Formula  Symmetry  Theory  Result
CsInUBr6  P-31c  HSE06  sizes of the largest moments within atomic spheres (U) 1.95 μB
Bi25O38  P1  HSE06  sizes of the largest moments within atomic spheres (O) 0.28 μB
Ca2O9V2  C2/c  HSE06  sizes of the largest moments within atomic spheres (O) 0.56 μB
AgO6V2  C2/c  HSE06  sizes of the largest moments within atomic spheres (Ag) 0.53 μB